| Crystal | Space group | Case | Functional | Remark | Result |
|---|---|---|---|---|---|
| Ga₂PtRhTi₂ | P6̄m2, hexagonal | - | LAK | doubtful: it includes the strain energy of another functional's geometry | formation enthalpy -0.78 eV per atom |
| Ag₄NiSc₅ | - | film with its surfaces parallel to the (110) planes, ~9 Å thick, indexed on the ordered crystal's axes, outermost Ag replaced by Cu | HSE06 | doubtful: this k-mesh is coarse for a metal | vacuum work function 3.25 eV |
| Co₂TiP₂ | P3̄m1, trigonal | - | r2SCAN | - | electronic density of states near the Fermi level (within about 0.4 eV) 0.683 states/eV per atom |
| InPd₉Mg₂ | P4/mmm, tetragonal | neutral point defect Mg_Pd (site 3 of 4), 24-atom host supercell, chemical potentials taken from the elemental phases | r2SCAN | - | formation energy -0.88 eV |
| ZnCuHf₄ | P4/mmm, tetragonal | point defect Pt_Cu, substitution level 1/4 | r2SCAN | - | lattice parameter a 3.188 Å; unit cell dimension c 11.24 Å; average distance from the dopant site to its 12 nearest neighbors 2.965 Å; relative change in volume per atom 0.500 % |
| Co₇Hf₄Ge₆ | Im3̄m, cubic | point defect In_Hf, substitution level 1/8 | PBEsol | - | electronic density of states near the Fermi level (within about 0.4 eV) 0.506 states/eV per atom |
| Pd₁₂Zr₃Mg | P4/mmm, tetragonal | neutral point defect Mg_Pd (site 3 of 5), 32-atom supercell | r²SCAN-L | - | electronic density of states near the Fermi level (within about 0.4 eV) 0.191 states/eV per atom |
| As₂Se₃ | C2/m, monoclinic | point defect Na_As (6-fold site), substitution level 1/12 | HSE06 | doubtful: it includes the strain energy of another functional's geometry | ΔE_sub -0.26 eV |
| Ti4AgCu3Al4 | Amm2 | neutral Al-on-Ti antisite (next to 1 Ag, 5 Al, 6 Cu and 4 Ti), 36-atom cell | HSE06 | doubtful | M_tot per cell 15.58 μ_B |
| TiTaWAl | F-43m | - | PBEsol+DMFT | - | max. long-lived d moment (PM state) 0.100 μ_B; instantaneous d-shell moment (maximum over sites) 1.593 μ_B; effective mass enhancement 1.046 |
| CrFeSi | F-43m | (110) surface, 9.4 Å film | r2SCAN | - | mean nearest-neighbour distance 2.243 Å; slab thickness between the outermost nuclei 7.487 Å; minimum atomic pair distance r_min 2.191 Å |
| AlMn₂Si | P4/mmm, tetragonal | - | r2SCAN | - | electronic density of states near the Fermi level (within about 0.2 eV) 0.710 states/eV per atom; mean magnitude of the group velocity on the Fermi surface 2.996 10⁵ m/s; spin polarisation near the Fermi level -81.84 %; highest spin moment of any atom 1.430 μ_B |
| SnAl₄Pt₃La₂ | P4̄m2, tetragonal | - | PBEsol | - | electronic density of states near the Fermi level (within about 0.4 eV) 0.590 states/eV per atom |
| WAu5ZnPd | Fmm2 | - | r2SCAN | - | mean atomic volume 16.6 Å³ per atom |
| Cs2GeI4 | I4/mmm | - | HSE06 | - | calculated smallest direct gap 1.479 eV |
| Pt₈CaSrB₂ | P3̄1m, trigonal | neutral point defect V_Pt (13-fold site), 36-atom supercell | N12 | - | electronic density of states near the Fermi level (within about 0.4 eV) 0.474 states/eV per atom |
| (110) AlAg₄ surface | I4/m, tetragonal | d_slab = 9.0 Å | r2SCAN | doubtful | vacuum work function 4.01 eV |
| (100) GaCsP surface | Immm, orthorhombic | d_slab = 3.8 Å | HSE06 | - | calculated smallest direct gap 2.215 eV |
| CaLaAsSe | R3m | (11-20) surface, 12.8 Å film | PBEsol | - | surface energy γ 1.02 J/m2 |
| Al₆Ga₂N₇P | P3m1, trigonal | neutral point defect V_Al (site 5 of 6), 48-atom host supercell, chemical potentials taken from the elemental phases | PET-OMAD-S (machine-learned potential) | - | formation energy 0.64 eV |
| (010) NiPdCa₃ surface | P2₁/m, monoclinic | d_slab = 4.2 Å | r2SCAN | - | surface energy γ 0.71 J/m2 |
| ZrS₂Br₂ | C2/m, monoclinic | - | r²SCAN+D3(BJ)-ATM | - | reciprocal of the direction-averaged inverse hole effective mass 2.887 m_e |
| 2H-CuScO₂ | P6₃/mmc, hexagonal | point defect Sr_Sc, substitution level 1/8 | r2SCAN | - | M_tot per cell 1 μ_B; highest spin moment of any atom 0.124 μ_B |
| CdAl4Sb2As2Se | Pm | - | PBEsol | - | mean atomic volume 26.3 Å³ per atom |